| compound | space group | system | method | remark | result |
|---|---|---|---|---|---|
| monoclinic HfO2 | P21/c | La_Hf–Cu_i complex, net spin moment: 0 μB for charge 0, 1 μB for charge -1, metastable defect configuration for charge 0 | DD-r²SCAN | one charge is never the lowest (negative U); the host also self-traps holes; such values missed their lab check | emission width at 0 K (hole capture at charge -1) 0.56 eV |
| wurtzite AlN | - | Ca_Al–Vac_Al complex, spin-polarized, total moment 2 μB at charge state +2 and 1 μB at charge state +1 | HISS | the same atoms are lower as another defect; such values missed their lab check | emission width at 0 K (electron capture at charge +2) 0.56 eV |
| monoclinic ZrO2 | P21/c | Au on Zr's site, net spin 0 μB at charge -1 and 1 μB at charge -2 | DD-r²SCAN | the host also self-traps holes; such values missed their lab check | emission width at 0 K (hole capture at charge -2) 0.59 eV |
| 4H-SiC | P63mc | Vac_Si–O_i complex, Si site with quasi-cubic stacking, spin magnetic moments of 1 μB in the -1 charge state and 0 μB in the -2 charge state, with the -1 state in a metastable atomic configuration | DD-r²SCAN | the same atoms are lower as another defect; such values missed their lab check | emission width at 0 K (hole capture at charge -2) 0.42 eV |